Calculated properties

Within optB86b-vdW, W2Ru3PtNi2 (Fmmm) (remark: doubtful: it includes the strain energy of another functional's geometry) is found to have an excess enthalpy over a mechanical mixture of P4/mmm WRu2Ni and P4/mmm WPt2Ni of -26.34 meV/atom.